At the DFT-r2SCAN level, Sc4Mn4Si7 [I4/mmm] shows a theoretical density of 4.42 g/cm3 and a total DOS at the Fermi energy of 0.49 per eV per atom. In the lab, Sc4Mn4Si7 (I4/mmm) shows a density of 4.44 g/cm³ (Zr4Co4Ge7 type, X-ray density, X-ray diffraction).

According to DFT-r2SCAN, tetragonal CsAgCl2 has a theoretical density of 4.08 g/cm3.

According to DFT-r2SCAN, Fe2TiGa [Fm-3m] has a theoretical density of 7.19 g/cm3, an energy relative to competing phases of 103 meV atom⁻¹, a cohesive energy of 4.40 eV/atom and a total DOS at the Fermi energy of 1.41 per eV per atom.

According to DFT-r2SCAN, La2Hf2Ta2N5 [R-3m] has a theoretical density of 11.54 g/cm3, an energy relative to competing phases of 43 meV atom⁻¹, a cohesive energy of 7.03 eV/atom and a total DOS at the Fermi energy of 0.29 per eV per atom.

At the r2SCAN+U level, CdFeF4 [C2/c] shows a theoretical density of 5.37 g/cm3 and an energy relative to competing phases of 29 meV atom⁻¹.

According to DFT-r2SCAN, Cs2RhH5 [Fmm2] has a theoretical density of 3.33 g/cm3 and a cohesive energy of 2.56 eV/atom.

According to DFT-r2SCAN, LiThON [R-3m] has a theoretical density of 8.11 g/cm3, an energy relative to competing phases of 39 meV atom⁻¹ and a cohesive energy of 6.08 eV/atom.

According to DFT-PBE, Ho3Ta2B10 [C2/m] has a theoretical density of 10.14 g/cm3 and a total DOS at the Fermi energy of 0.12 per eV per atom.

According to r2SCAN+rVV10, Ca3HfTe2Br6 [R-3m] has a theoretical density of 4.47 g/cm3, an energy relative to competing phases of 15 meV atom⁻¹ and a cohesive energy of 4.22 eV/atom.

At the r2SCAN+U level, Sr2MnSbO6 [I4/m] shows a theoretical density of 5.95 g/cm3 and an energy relative to competing phases of -23 meV atom⁻¹.

At the DFT-r2SCAN level, YHfF7 [Ama2] shows a theoretical density of 5.20 g/cm3, an energy relative to competing phases of 14 meV atom⁻¹ and a cohesive energy of 6.09 eV/atom.

At the DFT-r2SCAN level, LuCu5S4 [Pmn21] shows a theoretical density of 5.95 g/cm3 and a cohesive energy of 4.27 eV/atom. In experiments on LuCu5S4 (hexagonal Cu5RTe4 type), the density is 5.6 g/cm³ (X-ray density).